First-principles data

intermetallic W3Mo (#223) by revPBE -> computed band gap 0.00 eV